GaNa3I4(100) in I4/mmm, 16.0 Å thick; HSE; surface energy σ: 0.09 J/m²
Ga2Ca4N(110) in I41/amd, 8.4 Å thick; r²SCAN; surface energy σ: 0.90 J/m²
Cr3CN(110) in Cmcm, 5.3 Å thick; GGA-PBEsol; surface energy σ: 2.90 J/m²
RhCo4Ga5 in P4/mmm, (110) surface, 8.2 Å film; r²SCAN (remark: doubtful); surface energy σ: 1.54 J/m²
Pt2Sn3 in R-3c, (10-11) surface, 11.1 Å film; mBEEF (remark: doubtful: it includes the strain energy of another functional's geometry); surface energy σ: 1.04 J/m²
Ba2Ag in P-3m1, (10-10) surface, 8.2 Å film; GGA-PBEsol; surface energy σ: 0.44 J/m²
CaMg6Y2 in P6/mmm, (11-20) surface, 13.5 Å film; GGA-PBEsol; surface energy σ: 0.93 J/m²
PdLa3(100) in Pnma, 3.6 Å thick; r²SCAN+SOC; surface energy σ: 1.02 J/m²
TaB2 (tantalum diboride) in I41/amd, (100) surface plane, 9.5 Å thick; HISS (remark: doubtful: it includes the strain energy of another functional's geometry); surface energy σ: 2.71 J/m²
GdRuO4 in P21/c, (001) surface, 7.2 Å film; GGA-PBEsol (remark: not the ground state; doubtful); surface energy σ: 0.98 J/m²
SnRu5Sc6(001) in Immm, 6.8 Å thick; HSE (remark: doubtful: it includes the strain energy of another functional's geometry); surface energy σ: 2.37 J/m²
Zn4Mg5(100) in I4/mmm, 4.4 Å thick; BEEF-vdW (remark: doubtful: it includes the strain energy of another functional's geometry); surface energy σ: 0.75 J/m²
In3ZrHf3(0001) in P63/m, 12.5 Å thick; r²SCAN; surface energy σ: 1.33 J/m²
TiMnRhCo in F-43m, (110) surface, 8.4 Å film; r²SCAN (remark: doubtful: it includes the strain energy of another functional's geometry); surface energy σ: 2.27 J/m²
Cd2Cu2Ba2S5(100) in C2/m, 19.9 Å thick; MACE-MPA-0 (machine-learned potential); surface energy σ: 0.45 J/m²
NaN3 (sodium azide) in R-3m, (10-10) surface plane, 7.4 Å thick; r²SCAN; surface energy σ: 0.49 J/m²